Simulation summary

When Ta(CH3O)(CH3)3Cl + CH3OH → Ta(CH3O)2(CH3)3 + HCl (gas-phase protonolysis) is calculated with ωB97M-V//ωB97X-D3(BJ) (remark: this method missed its lab check on activation energies), the ΔH‡(298 K) relative to separated reactants on the singlet surface is 13.4 kJ/mol.